First-principles data

formula; symmetry; case; method; remark; volume per atom [Å3/atom]
monoclinic Nb₇Zr; P2/m; -0.75% (100) biaxial strain; GFN1-xTB (tight binding); doubtful: the cell isn't fully relaxed; 20.6
monoclinic Ga₅InP₃As₃; Pm; -; GFN1-xTB (tight binding); -; 23.4